Within PBEsol, the (11-20) surface of Hf3Ti2In3 (P63/mcm) (8.2 Å film) is found to have a work function of 4.6 eV.
the rhombohedral BaAu₃Si (112̄0) surface (R3m, No. 160) (10.1 Å slab) was studied in r²SCAN (remark: doubtful: the cells may differ in a second way, such as a distortion that only some of them made, so their differences needn't come from the stated change), where its work function equals 3.9 eV.
Within PBEsol, the trigonal Sn₂GeSi (101̄0) surface (P3̄m1, No. 164) (7.3 Å film with H-terminated surfaces) is found to have a work function of 4.2 eV.
Within optB86b-vdW, the (11-20) surface of Co2AgAl4 (R-3m) (7.0 Å film) is found to have a work function of 4.4 eV.
When W2C (phase not stated) is measured, the work function is 4.58 eV (thermionic emission). Within r2SCAN+SOC, the ε-Fe2N-type W₂C (112̄0) surface (7.8 Å slab) is found to have a work function of 4.0 eV.
Within LDA, the tetragonal Ti₃Nb₂Ru₅ (110) surface (P4/mmm, No. 123) (4.3 Å slab) is found to have a work function of 4.2 eV.
the cubic CaAuBi (110) surface (F4̄3m, No. 216) (14.5 Å slab) was studied in r2SCAN+SOC, where its work function equals 3.5 eV.
the tetragonal ZrCrB (001) surface (P4/nmm, No. 129) (13.4 Å slab) was studied in PBEsol, where its work function equals 3.7 eV.
Within LDA, the monoclinic Ca₃Ag₂Ge₄ (010) surface (C2/m, No. 12) (8.7 Å slab) is found to have a work function of 3.8 eV.
the hexagonal PdSn (101̄0) surface (P6₃/mmc, No. 194) (10.6 Å slab) was studied in PBEsol, where its work function equals 4.4 eV.
Within PBEsol, the trigonal NaCu₄S₄ (112̄0) surface (P3̄m1, No. 164) (7.5 Å slab) is found to have a work function of 4.8 eV.
the trigonal NaRhS₂ (101̄0) surface (P3̄m1, No. 164) (9.3 Å slab) was studied in PBEsol, where its work function equals 4.7 eV.